{"formula": "AlAuEu", "sg": "#62", "xc": "DFT-r2SCAN", "stiffness coefficient c44 [GPa]": 41.5, "stiffness coefficient c55 [GPa]": 23.7, "stiffness coefficient c66 [GPa]": 23.5}
{"formula": "Ca3Ge2In3Pt", "sg": "#189", "xc": "DFT-r2SCAN", "wavelength of the dip in reflectivity [nm]": 390, "dip reflectivity R_dip [%]": 46}
{"formula": "Bi2Si2Y5", "sg": "#64", "xc": "r2SCAN+rVV10", "N(EF) including spin-orbit coupling [per eV per atom]": 0.59}
{"formula": "Mg2TaN3", "sg": "C2/c", "xc": "DFT-r2SCAN", "electron DOS effective mass [m₀]": 1.1, "electron effective density of states (Nc) at room temperature [cm⁻³]": 3.1e+19, "energy separation between the two lowest conduction bands [eV]": 1.35, "mh* [m₀]": 0.66, "m*_DOS,h [m₀]": 0.71, "NV (300 K) [cm⁻³]": 1.5e+19}
{"formula": "Fe2IrW", "sg": "#123", "xc": "DFT-r2SCAN", "ε′(633 nm)": -0.18, "Im(ε) at 633 nm": 37}
{"formula": "Al5Sr", "sg": "#191", "xc": "DFT-r2SCAN", "ρλ along the worst axis [×10⁻¹⁶ Ω m²]": 14.0}
{"formula": "PdRuZr4", "sg": "#65", "xc": "DFT-r2SCAN", "unscreened plasma energy of the conduction electrons [eV]": 3.74, "minimum principal-axis bare plasma energy ħω_p,min [eV]": 3.08, "lowest plasmon energy [eV]": 13.08, "Q_LSP (−ε′/ε″) at 633 nm": 0.06, "solar absorptance of an opaque sample [%]": 39, "fraction of daylight transmitted by a 10-nm-thick film [%]": 18}
{"formula": "AgCl12Mn5", "sg": "#12", "xc": "r2SCAN+U+rVV10", "in-plane electron mass [m₀]": 9.4, "electron DOS effective mass [m₀]": 8.7, "electron effective density of states (Nc) at room temperature [cm⁻³]": 6.4e+20, "E(next same-spin CB) − E(lowest CB) [eV]": 3.77, "mh* [m₀]": 8.2, "effective mass of holes within the layers [m₀]": 5.7}